First-principles data

bare Pt(111), band of the Mo-O stretch of O bonded to Mo (one mode per cell) at the reacting site after the step MoO2Cl2 → MoOCl2* + O*, 1.1 nm² cell; rev-vdW-DF2 (remark: such values missed their lab check in r2SCAN+rVV10; the product may have lower forms); harmonic wavenumber: 976 cm-1
gaseous Zr(O)H, name: hydridooxozirconium; G0W0@ωB97X-D3(BJ)//ωB97X-D3(BJ) (remark: not checked against measurements); binding energy of occupied level 1 (counted from the highest, with levels of like energy grouped): 7.0 eV; binding energy of occupied level 2 (counted from the highest, with levels of like energy grouped): 10.2 eV; binding energy of occupied level 3 (counted from the highest, with levels of like energy grouped): 11.4 eV; binding energy of occupied level 4 (counted from the highest, with levels of like energy grouped): 11.6 eV; binding energy of occupied level 5 (counted from the highest, with levels of like energy grouped): 25.8 eV; binding energy of occupied level 6 (counted from the highest, with levels of like energy grouped): 36.9 eV
O-modified TiN(100) (N → 2 O, 11.2 per nm²), initially bare, recoil ejection of Ti from the surface, outward normal impulse on the titanium atom, bound to the surface via 5 oxygen neighbors and recessed 0.44 Å from the highest atom, recoil energy 11.6 eV, one trajectory in a 0.71 nm² cell at 0 K; r2SCAN molecular dynamics; rise of the Ti (at 8.05 fs): 0.54 Å; rise of the Ti (at 16.75 fs): 1.07 Å; rise of the Ti (at 24.8 fs): 1.52 Å; rise of the Ti (at 36.21 fs): 2.05 Å; rise of the Ti (at 50.79 fs): 2.57 Å; rise of the Ti (at 67.63 fs): 3.05 Å
amorphous In-Zn mixed oxide with a molar In-to-Zn ratio of 5:1, O atom (bonded to 4 In at 2.10 to 2.17 Å), undefected host, quenched structure no. 3; r2SCAN with semicore states (remark: such values missed their lab check; a learned potential made the glass); quadrupole coupling C_Q of ¹⁷O: 2.02 MHz
6-atom rhenium nucleus on the clean GaN(10-10) surface, not reacted with the substrate; rev-vdW-DF2 (remark: the same calculation in r2SCAN+rVV10 missed its lab check; a larger cell may hold a lower, longer shape; rests on an intact structure that is metastable against reacting with the surface; the flat form isn't level); energy of the heaped or upright form less the flat-lying form: 0.37 eV
α-cristobalite SiO2(101) with 4.9 single silanols per nm², band of the bend of OH bonded to Si (mixed with the Si-O stretch of OH bonded to Si; motion of the slab's own bonds; one mode per cell) at the reacting site before the step O-H* + Hf(NEtMe)4 → O-Hf(NEtMe)3* + HNEtMe, 1.6 nm² cell; DFT-PBEsol (remark: such values missed their lab check in r2SCAN+rVV10); harmonic wavenumber: 991 cm-1
fluorinated monoclinic HfO2(-111), with 18.3 F per nm², band of the Hf-F stretch of F bonded to three Hf (mixed with the skeletal bend at Hf bonded to four F and three O; skeletal bend at Hf bonded to five F and three O; 3 modes per cell), 1.3 nm² cell; r2SCAN+rVV10 (remark: such values missed their lab check in r2SCAN+rVV10; less sure, as it couples to atoms that were held); harmonic wavenumber of the band's lowest mode: 357 cm-1; harmonic wavenumber of the band's highest mode: 361 cm-1
the reaction Co(acac)2* → Co(CH3C(O)CHC(CH2)O)(acac)* + H* on Co/Si-terminated CoSi(100) precovered with 20.5 Co per nm², 1.56 nm² cell, acac: acetylacetonate; optB88-vdW//rev-vdW-DF2 (remark: the same calculation in rev-vdW-DF2 missed its lab check on clean surfaces' barriers); activation barrier from the adsorbed reactant: 0.50 eV; energy of the transition state relative to the gas-phase reactant: -3.31 eV; energy of the transition state less that on the clean surface, both relative to the gas: -1.00 eV
diamond cubic elemental silicon, Bi-Au pair (Bi_Si–Au_Si), overall spin moment 3 μB when the defect charge is +1, 2 μB when it is 0, metastable arrangement when it is 0; DFT-r2SCAN (remark: the spin is unsure; a lower electronic state was found; such energies were too low in their lab check); vertical emission energy if radiative (electron capture at charge +1): 0.63 eV; vertical photoionization energy (hole release from charge +1): 0.15 eV
OH-terminated bixbyite In2O3(111) with a bridging OH density of 3.4 nm⁻², surface O atom (bonded to H and In, and to In of the adsorbate; 0.8 Å above the adsorbate-free surface's top heavy atom) beside the adsorbed product of the step O-InMe2* + H2O → O-InMe(OH)* + CH4 (earlier: InMe3 binds at O-H and loses Me as CH4), at a coverage of 0.56/nm²; HSE06 ΔSCF on r2SCAN+rVV10 geometries (remark: its lab check passed, but had no case like this; the product may have lower forms); core-level O 1s binding energy (from the vacuum level of the adsorbate-free surface, calibrated to one measured line): 535.82 eV; core-level O 1s binding-energy shift (relative to the substrate's own line): 1.99 eV
amorphous In-Ga-Zn oxide (In:Ga:Zn = 5:1:3), Zn atom (neighbours O at 1.93, 1.94 and 1.96 Å; H at 1.70 Å; nearest metal In at 2.96 Å; 1.7 Å from the defect) at interstitial H (charge -1; as H on metal; nearest metals Zn at 1.7 Å, In at 1.9 Å, Zn at 2.5 Å, Ga at 2.9 Å and In at 3.2 Å); LAK on r2SCAN geometries (remark: such values missed their lab check; a learned potential made the glass; usually not the lowest form at this charge); quadrupole coupling C_Q of ⁶⁷Zn: 19.2 MHz; field-gradient asymmetry η: 0.33
Ti(OH)I3 + H2O → Ti(OH)2I2 + HI (gas-phase protonolysis); r2SCAN-D4//ωB97X-D3(BJ) (remark: the same calculation in ωB97M-V missed its lab check on activation energies; a structure keeps a stray imaginary mode); activation enthalpy at 298 K (from separated reactants, singlet path): 17.9 kJ/mol